We ran r2SCAN+rVV10 on orthorhombic BaTe2O6 [Cmcm] and found that its formation enthalpy is -1.64 eV atom⁻¹.
When Ti2Cd5Zn2B2 [P-6m2] is calculated with r2SCAN, the rigidity modulus is 48 GPa and the modulus of elasticity in tension is 121 GPa.
When Sr2SiS4 [Ama2] is calculated with an optimally tuned hybrid (PBE-based), the optimally tuned α_SR is 34.7 % and the Wannier spread Ω of the orbital used for tuning is 2.13 Å².
We ran r2SCAN on orthorhombic CdMn3S4 [Cmmm] and found that its formation enthalpy is -0.97 eV atom⁻¹.
We ran PBE on orthorhombic CsPd2F5 [Imma] and found that its calculated lowest direct bandgap is 0.61 eV.
We ran r2SCAN on orthorhombic RbNaBe2F6 [Immm] and found that its rigidity modulus is 10.1 GPa and its modulus of elasticity in tension is 27.2 GPa.
When triclinic CaZrSiO5 [P-1] is calculated with r2SCAN, the density is 3.89 g/cm^3, the decomposition energy (negative if stable) is 18 meV atom⁻¹ and the cohesive energy E_c is 6.76 eV atom⁻¹.
When LuNiGaGe [Cmcm] (no spin) is calculated with r2SCAN, the density is 9.17 g/cm^3, the cohesive energy E_c is 4.58 eV atom⁻¹ and the DOS at E_F is 0.44 per eV per atom.
When hexagonal ScRhP [P-62m] is calculated with PBE, the density is 6.50 g/cm^3, the decomposition energy (negative if stable) is 10 meV atom⁻¹, the cohesive energy E_c is 5.74 eV atom⁻¹ and the DOS at E_F is 0.81 per eV per atom.
We ran r2SCAN on orthorhombic YCuO3 [Pnma] and found that its calculated lowest direct bandgap is 0.57 eV.
When ScIrSi [Pnma] is calculated with PBE, the calculated electronic band gap is 0.00 eV.
When rhombohedral CdSc(CO3)2 [R-3] is calculated with r2SCAN, the net magnetic moment μ is 0.00 μ_B/atom.